Q: What does r2SCAN+U give for FeNbO4 (space group C2/m)?
A: The largest site-resolved magnetic moment is 3.93 μ_B, the spontaneous magnetization is 0.00 T and the lowest energy among non-FM spin configurations, referenced to FM is -86 meV per magnetic atom.

Task: estimate the r2SCAN meta-GGA result for Fe5 Pd1 (space group Cmmm).
Answer: largest site-resolved magnetic moment 3.13 μ_B, spontaneous magnetization 2.26 T, magnitude of the spin polarization at the Fermi level 55 % and lowest energy among non-FM spin configurations, referenced to FM 95 meV per magnetic atom